{"formula": "clean Ru(0001)", "case": "reaction Hf(NMe2)4 → C8H23HfN4* + H* (by C-H scission; Hf(NMe2)4 = tetrakis(dimethylamido)hafnium) at a full inhibitor layer of iodoethane (bound by EtI → C2H4* + I* + ½ H2; 2.5 per nm²), less one molecule per cell,, 1.57 nm² supercell", "xc": "rev-vdW-DF2//r2SCAN+rVV10", "remark": "not checked against measurements; the inhibitors move aside, over an unknown barrier", "apparent activation energy relative to the separated reactants [eV]": -0.43, "ETS − EIS, with the adsorbed state as initial state (IS) [eV]": 0.26, "increase in TS energy caused by the inhibitor, relative to the uninhibited surface, each at its best site [eV]": 2.41}
{"formula": "clean Cu(111)", "case": "reaction Ru(tmm)(CO)3 → Ru(tmm)(CO)2* + CO* (Ru(tmm)(CO)3 = tricarbonyl(trimethylenemethane)ruthenium) at a full inhibitor layer of 1,3-dimethylimidazol-2-ylidene (bound by IMe → C5H7N2* + ½ H2; 3.4 per nm²), less one molecule per cell,, 1.48 nm² supercell", "xc": "rev-vdW-DF2//r2SCAN+rVV10", "remark": "not checked against measurements; the inhibitors move aside, over an unknown barrier", "apparent activation energy relative to the separated reactants [eV]": 0.91, "ETS − EIS, with the adsorbed state as initial state (IS) [eV]": 1.32, "increase in TS energy caused by the inhibitor, relative to the uninhibited surface, each at its best site [eV]": 0.97, "reaction energy from the separated reactants to the adsorbed products [eV]": 0.30}
{"formula": "SiOCH model surface of methylated a-SiO2 (2.8 Si-CH3/nm², 1.4 OH/nm²)", "case": "reaction O-H* + Ru(EtCp)2 → O-Ru(EtCp)* + EtCpH (Ru(EtCp)2 = bis(ethylcyclopentadienyl)ruthenium) at a full inhibitor layer of butyl(dimethylamino)dimethylsilane (bound by SiMe2(nBu)(NMe2) + H* → SiC6H15* + C2H7N; 0.7 per nm²), 1.45 nm² supercell", "xc": "rev-vdW-DF2//r2SCAN+rVV10", "remark": "not checked against measurements; one patch of a glass that a learned potential made; the slab may have a lower form", "apparent activation energy relative to the separated reactants [eV]": 2.04, "ETS − EIS, with the adsorbed state as initial state (IS) [eV]": 2.68, "increase in TS energy caused by the inhibitor, relative to the uninhibited surface, each at its best site [eV]": 0.84, "reaction energy from the separated reactants to the adsorbed products [eV]": 1.17, "overall reaction energy, separated reactants to separated products [eV]": 2.75}
{"formula": "amorphous HfSiO4", "case": "reaction Hf-O + H2 → Hf-H + H-O of one molecule with one Hf-O bond, lowest found in a search over such bonds", "xc": "rev-vdW-DF2 on r2SCAN+rVV10 geometries", "remark": "barely checked against measurements; a learned potential made the glass; probably about 0.2 eV too low, to judge by coupled cluster on molecules; the search is unsure in glasses with a metal; the attacked bond doesn't fully break", "transition-state energy relative to the gas-phase molecule and pristine glass [eV]": 1.00}
{"formula": "clean W(110)", "case": "reaction Mo(PhEt)2 → C16H19Mo* + H* (by C-H scission; Mo(PhEt)2 = bis(ethylbenzene)molybdenum), 1.13 nm² supercell", "xc": "optB88-vdW//r2SCAN+rVV10", "remark": "r2SCAN+rVV10 missed its lab check on barriers; a structure isn't fully relaxed; crowded by its periodic images", "apparent activation energy relative to the separated reactants [eV]": -2.89}
{"formula": "amorphous HfO2 with 6.7 OH per nm²", "case": "reaction O-H* + HfCp(NMe2)3 → O-Hf(C5H5)(NMe2)2* + HNMe2 (HfCp(NMe2)3 = (cyclopentadienyl)tris(dimethylamido)hafnium) at a full inhibitor layer of 2,2,6,6-tetramethyl-3,5-heptanedione (enol) (bound by Hthd + OH* → C11H19O2* + H2O; 1.7 per nm²), less one molecule per cell,, 1.19 nm² cell", "xc": "optB88-vdW//r2SCAN+rVV10", "remark": "not checked against measurements; one patch of a glass that a learned potential made", "apparent activation energy relative to the separated reactants [eV]": -1.12, "ETS − EIS, with the adsorbed state as initial state (IS) [eV]": 0.32, "increase in TS energy caused by the inhibitor, relative to the uninhibited surface, each at its best site [eV]": 0.61, "reaction energy from the separated reactants to the adsorbed products [eV]": -1.90, "overall reaction energy, separated reactants to separated products [eV]": -1.61}
{"formula": "hydrogenated a-SiC containing 42 atom % H (Si40C44H60 supercell)", "case": "reaction Si-CH3 + H2O → Si-OH + CH4 of one molecule with one Si-CH3 bond, one Si–C bond (1.85 Å, chosen for a low saddle-point energy), Si under attack 4-fold coordinated by C, leaving C shared by 3 H and 1 Si at 105°, 111° and 116° to the bond", "xc": "rev-vdW-DF2 on r2SCAN+rVV10 geometries", "remark": "barely checked against measurements; the glass is a bond-switching model; probably about 0.2 eV too low, to judge by coupled cluster on molecules", "transition-state energy relative to the gas-phase molecule and pristine glass [eV]": 1.61, "reaction barrier measured from the molecule's most stable state beside the bond [eV]": 2.05}
{"formula": "amorphous Al2O3 with 7.2 OH/nm²", "case": "reaction O-H* + AlMe3 → O-AlMe2* + CH4 (AlMe3 = trimethylaluminium) at a full inhibitor layer of bis(dimethylamino)dimethylsilane (bound by SiMe2(NMe2)2 + H* → SiC4H12N* + C2H7N; 1.8 per nm²), less one molecule per cell,, 1.11 nm² supercell", "xc": "r2SCAN+rVV10", "remark": "not checked against measurements; one patch of a glass that a learned potential made; the slab has a lower form", "apparent activation energy relative to the separated reactants [eV]": -1.06, "ETS − EIS, with the adsorbed state as initial state (IS) [eV]": 0.75, "increase in TS energy caused by the inhibitor, relative to the uninhibited surface, each at its best site [eV]": 0.47, "reaction energy from the separated reactants to the adsorbed products [eV]": -3.05, "overall reaction energy, separated reactants to separated products [eV]": -2.79}
{"formula": "(0001) surface of β-Si3N4 terminated by OH (6.0 nm⁻²) and NH (6.0 nm⁻²)", "case": "etch step (*N)SiF3 + HF(g) + NH3(g) → *NH + NH3(g) + SiF4(g) (HF breaking the last Si-N back bond, with NH3 as the proton's relay; once the site has reacted with 2 HF), 1.50 nm² surface cell", "xc": "RPBE//r2SCAN+rVV10", "remark": "r2SCAN+rVV10 missed its lab check on barriers; the surface is metastable, as it has a lower form", "ETS (relative to separated reactants) [eV]": 0.79, "reverse barrier height (from an intermediate state) [eV]": 1.53, "maximum energy increase from any state to any later state along the reaction path, counting desorption [eV]": 1.57}
{"formula": "clean TiN(100)", "case": "reaction Mo(NtBu)2(NMe2)2 → Mo(NtBu)2(NMe2)* + NMe2* (Mo(NtBu)2(NMe2)2 = bis(tert-butylimido)bis(dimethylamido)molybdenum) at a full inhibitor layer of pyridine (bound by pyridine → C5H4N* + ½ H2; 4.5 per nm²), less one molecule per cell,, 1.78 nm² supercell", "xc": "rev-vdW-DF2//r2SCAN+rVV10", "remark": "not checked against measurements; from a constrained structure, not a true saddle", "apparent activation energy relative to the separated reactants [eV]": 0.82, "ETS − EIS, with the adsorbed state as initial state (IS) [eV]": 1.44, "increase in TS energy caused by the inhibitor, relative to the uninhibited surface, each at its best site [eV]": 2.99}
{"formula": "clean Mo(110)", "case": "reaction MoO2Br2 → MoO2Br* + Br* at a full inhibitor layer of bis(dimethylamino)dimethylsilane (bound by SiMe2(NMe2)2 → SiC6H17N2* + ½ H2; 2.0 per nm²), less one molecule per cell,, 1.54 nm² supercell", "xc": "rev-vdW-DF2//r2SCAN+rVV10", "remark": "not checked against measurements; an unconfirmed saddle", "apparent activation energy relative to the separated reactants [eV]": -5.04, "ETS − EIS, with the adsorbed state as initial state (IS) [eV]": 0.39}